Simulation summary

At the r²SCAN level, a (1 5 1)-oriented surface of Ge1 Si2 V5 [No. 69] shows a γ_surf of 2.39 J m-2.
According to r²SCANh, Ag8 As7 Mn1 Se16 [No. 2] has a magnetic moment per atom of 0.16 μB/atom.
At the HSE06 level, Cu2 S1 Se3 Si1 Zn1 [No. 7] shows an atomic volume of 20.7 A^3/atom.
According to r²SCAN+U, Fe19Si12O48 [P-1] has an E_form of -2.27 eV/atom.
According to OFR2, Mg6GaSn2 [P-62m] has an atomic volume of 21.9 A^3/atom.
At the r²SCAN level, the manganese scandium oxide MnSc₂O₄ [No. 74] shows an E_form of -3.21 eV/atom.
According to r²SCAN, ordered MgGa₀.₂₅Al₀.₇₅CrS₄ [No. 10] has a bulk elastic modulus of 87 GPa.
At the r²SCAN level, the Th-Au-Al compound ThAu₂Al₂ [No. 139] shows a Wulff-shape surface energy Σγ_hkl A_hkl/ΣA_hkl of 1.355 J m-2, a Wulff area fraction of the main facet family of 43 %, a flatness of the Wulff polyhedron of 1.09, an elongation of the equilibrium crystal shape of 1, a sphericity of the equilibrium crystal shape of 0.96 and an E_f of a 5 nm nanoparticle of -0.469 eV/atom.
According to a calculation of effective masses (r²SCAN on HSE06's structure, without spin-orbit coupling), kesterite Ag2ZnGeS4 [I-4] has a lightest principal electron mass of 0.19 m_e, a maximum directional electron effective mass of 0.20 m_e, a conduction-band density of states effective mass of 0.19 m_e, a CB to CB+1 separation ΔE at the CBM k-point of 1.65 eV, a minimum interband spacing to the next-higher band over near-edge electron states of 1.57 eV and an abs(Ec↑ − Ec↓) of 0.00 eV.
According to r²SCAN, the Sr-Pt-Ga compound SrPtGa [No. 198] has an atomic volume of 25.1 A^3/atom.
According to r²SCAN+U, the strontium nickel zirconium oxide Sr₁₅Ni₁₆ZrO₄₈ [No. 1] (remark: the magnetic order is undecided) has a magnetic moment per atom of 0.00 μB/atom.
In the lab, CdAl2Se4 (I-4) shows a density of 4.54 g/cm³ (tetragonal, chalcopyrite type, calculated from X-ray cell). At the r²SCAN level, thiogallate-type cadmium aluminum selenide shows a mass density of 4.39 g/cm^3, an energy relative to the most stable decomposition products of -24 meV per atom and an E_coh per atom of 3.60 eV/atom.